First-principles data

compound; case; method; remark; result
As substituting for Si at the C49-TiSi2(131)/Si(111) interface; 1.3×10¹⁴ atoms/cm²; DFT-HSE06; "the reference site may not be converged; an idealized interface; the same calculation in r2SCAN failed its lab check"; "interface segregation energy E_seg with respect to bulk Si -1.25 eV; E_interface − E_bulk(C49-TiSi2) of the dopant -1.28 eV; transfer energy of the impurity from bulk Si to bulk C49-TiSi2 0.03 eV"
Al in place of Ga or In at the interface of In0.25Ga0.75As on GaAs(001); 1.56×10¹⁴ per cm²; DFT-HSE06; -; "E_seg (relative to bulk GaAs) -0.03 eV; E_seg (relative to bulk In0.25Ga0.75As) 0.00 eV; partitioning energy (bulk In0.25Ga0.75As minus bulk GaAs) -0.03 eV; change in band lineup (In0.25Ga0.75As minus GaAs) 0.00 eV"
interfacial Ga occupying Ge or Si lattice sites in the SiO2/Si0.75Ge0.25(001) heterostructure; 1.66×10¹⁴ atoms/cm²; DFT-r2SCAN; "a nearly equal site gives another shift; an idealized interface; this method failed its lab check"; E_seg (relative to bulk Si0.75Ge0.25) -0.06 eV
Cl_i at the SiO2/Si0.5Ge0.5(001) heterointerface; 1.62×10¹⁴ atoms/cm²; DFT-r2SCAN; "a nearly equal site gives another shift; an idealized interface; this method failed its lab check"; "E_seg (relative to bulk Si0.5Ge0.5) -2.39 eV; dopant-induced potential step at the SiO2/Si0.5Ge0.5 interface (positive when SiO2 bands rise relative to Si0.5Ge0.5) 0.19 eV"
P in place of Si at the interface of TiN(111) on Si(111); 1.95×10¹⁴ per cm²; DFT-r2SCAN; "the reference site may not be converged; an idealized interface; this method failed its lab check"; interface segregation energy E_seg with respect to bulk Si -0.94 eV
Bi substituting for N at the Al0.25Ga0.75N/GaN(0001) heterointerface; 2.85×10¹⁴ atoms/cm²; DFT-HSE06; -; "E_seg (relative to bulk GaN) -0.02 eV; E_seg (relative to bulk Al0.25Ga0.75N) -0.42 eV; partitioning energy (bulk Al0.25Ga0.75N minus bulk GaN) 0.39 eV"
O interstitial at the interface between the Ge layer and the underlying Si0.25Ge0.75(001); 1.59×10¹⁴ atoms/cm²; DFT-r2SCAN; the alloy is an ordered stand-in; "E_seg (relative to bulk Si0.25Ge0.75) 0.02 eV; interface segregation energy E_seg with respect to bulk Ge -1.79 eV; energy of transfer from bulk Si0.25Ge0.75 to bulk germanium 1.81 eV; shift in band alignment of germanium with respect to Si0.25Ge0.75 -0.05 eV"
Zr in place of Mo at the interface of MoSi2(001) on Si(110); 1.59×10¹⁴ per cm²; DFT-HSE06; "the contact is strongly strained; an idealized interface; the same calculation in r2SCAN failed its lab check"; E_seg (relative to bulk MoSi2) -2.04 eV
Na in an interfacial interstitial site of the Si0.5Ge0.5/Si(111) heterostructure; 1.95×10¹⁴ atoms/cm²; DFT-r2SCAN; the alloy is an ordered stand-in; "interface segregation energy E_seg with respect to bulk Si -0.24 eV; E_seg (relative to bulk Si0.5Ge0.5) -0.02 eV; dopant energy difference (Si0.5Ge0.5 interior minus Si interior) -0.22 eV"
Pt in place of Ti at the interface of TiC(111) on 4H-SiC(0001); 3.05×10¹⁴ per cm²; DFT-HSE06; "a lone dopant may differ; an idealized interface; the same calculation in r2SCAN failed its lab check on Si and Ge"; "E_seg (relative to bulk TiC) -2.08 eV; change in n-type Schottky barrier height (doped − undoped) -0.47 eV"
Si0.75Ge0.25/Si(110) heterostructure with an interfacial Ge or Si atom replaced by Sn; 1.19×10¹⁴ atoms/cm²; DFT-r2SCAN; the alloy is an ordered stand-in; "interface segregation energy E_seg with respect to bulk Si -0.02 eV; E_seg (relative to bulk Si0.75Ge0.25) -0.02 eV; dopant energy difference (Si0.75Ge0.25 interior minus Si interior) 0.01 eV; shift in band alignment of Si0.75Ge0.25 with respect to silicon 0.00 eV"
interfacial Cd occupying Al or Ga lattice sites in the Al0.25Ga0.75N/GaN(0001) heterostructure; 2.85×10¹⁴ atoms/cm²; DFT-r2SCAN; -; "E_seg (relative to bulk GaN) -0.02 eV; E_seg (relative to bulk Al0.25Ga0.75N) -0.01 eV; partitioning energy (bulk Al0.25Ga0.75N minus bulk GaN) -0.01 eV"
O as an interstitial at the interface of CoSi2(110) on Si(110); 0.8×10¹⁴ per cm²; DFT-r2SCAN; "the contact is strongly strained; an idealized interface; this method failed its lab check"; "interface segregation energy E_seg with respect to bulk Si -0.08 eV; E_seg (relative to bulk CoSi2) -1.32 eV"
fluorine at an interfacial interstitial position in the Sc3Si5(11-20)/Si(001) contact; 0.56×10¹⁴ atoms/cm²; DFT-r2SCAN; "another sort of site lies lower; an idealized interface; this method failed its lab check"; "interface segregation energy E_seg with respect to bulk Si -2.31 eV; change in n-type Schottky barrier height (doped − undoped) 0.06 eV"
Al-doped WSi2(110)/Si(111) interface (Al on Si site); 1.95×10¹⁴ atoms/cm²; DFT-HSE06; "the contact is strongly strained; an idealized interface; the same calculation in r2SCAN failed its lab check"; "interface segregation energy E_seg with respect to bulk Si -1.45 eV; E_seg (relative to bulk WSi2) -0.42 eV; dopant energy difference (WSi2 interior minus Si interior) -1.04 eV"
Zr substituting for Mo at the Mo(110)/4H-SiC(0001) interface; 1.22×10¹⁴ atoms/cm²; DFT-r2SCAN; "the contact is strongly strained; an idealized interface; this method failed its lab check on Si and Ge"; interface segregation energy E_seg with respect to bulk Mo -1.08 eV